{"formula": "a-InGaZnO (In:Ga:Zn = 1:2:1)", "case": "O atom (of a hydroxyl; neighbours Ga at 1.93 Å (which has 5 O), Ga at 1.93 Å (4 O); H at 0.970 Å; 0.97 Å from the defect) at interstitial H (charge +1; as a hydroxyl; nearest metals Ga at 2.5 Å, Ga at 2.5 Å, Zn at 2.9 Å, In at 3.0 Å and In at 4.0 Å)", "xc": "r²SCAN", "remark": "not checked against measurements; a learned potential made the glass; includes a lasting rearrangement of the glass; without the cell's charged background, about 0.2 eV higher per unit of positive charge; with the core hole its sign may differ", "initial-state O 1s binding-energy shift (relative to its element's mean in the defect-free film) [eV]": 1.25, "initial-state O 1s binding-energy shift (relative to the same atom without the defect) [eV]": 1.15}